r²SCAN predicts that ErCu3O2(SeO3)2Cl (space group Pmmn) (remark: 4f levels left out) has a calculated band gap of 1.03 eV.
r²SCAN gives cubic InAuTi6 (space group #200) a calculated band gap of 0.00 eV.
HSE06 predicts that triclinic Sn2AgTlCl6 (space group #1) has a calculated band gap of 3.44 eV.
r²SCAN gives monoclinic PdCa3Sr (space group #6) a calculated band gap of 0.00 eV.
HSE06 gives hexagonal praseodymium(III) hydroxide (Pr(OH)3) (space group #176) (remark: 4f levels left out) a calculated band gap of 5.39 eV.
r²SCAN gives tetragonal PtPdAgF6 (space group #102) a calculated band gap of 0.14 eV.
HSE06 predicts that PbS2 (space group I4/mcm) has a calculated band gap of 0.53 eV.
HSE06 gives monoclinic MgPH (space group #5) a calculated band gap of 2.86 eV.
HSE06 predicts that rhombohedral C8H10CuNS (space group #146) has a calculated band gap of 3.45 eV.
r²SCAN gives BiMgTaO5 (space group P21/c) a calculated band gap of 4.10 eV.
HSE06 predicts that tetragonal SnCrMnO6 (space group #102) has a calculated band gap of 2.21 eV.
r2SCAN+rVV10 predicts that trigonal PaHgBaCl6 (space group #163) has a calculated band gap of 1.28 eV.
HSE06 predicts that tetragonal PtNiFe2 (space group #123) has a calculated band gap of 0.00 eV.
HSE06 gives monoclinic V2GaO5 (space group #15) a calculated band gap of 1.99 eV.
r2SCAN+U+rVV10 predicts that tetragonal CrIn2Br4 (space group #139) has a calculated band gap of 0.00 eV.
HSE06 predicts that triclinic C5H12CuN2O4 (space group #2) has a calculated band gap of 3.96 eV.
HSE06 predicts that monoclinic CoK2Cl2F2 (space group #12) has a calculated band gap of 4.78 eV.
HSE06 gives rhombohedral RhCaSr3O6 (space group #167) a calculated band gap of 1.51 eV.
HSE06 predicts that rhombohedral indium monosulfide (InS) (space group #160) has a calculated band gap of 1.66 eV. In experiments on InS (β, orthorhombic, Pnnm), the band gap is 2.07 eV (indirect).
r²SCAN predicts that tetragonal Zn2AgPt9 (space group #123) has a calculated band gap of 0.00 eV.
HSE06 gives trigonal Mg3Ca4Sr2Ba3Si6O24 (space group #143) a calculated band gap of 6.80 eV.
HSE06 predicts that rhombohedral BaCa6O17As4 (space group #166) has a calculated band gap of 4.54 eV.
HSE06 predicts that tetragonal SnAu2BaGe (space group #129) has a calculated band gap of 0.00 eV.
HSE06 predicts that Rb5AgAs2 (space group P63/mmc) has a calculated band gap of 0.72 eV.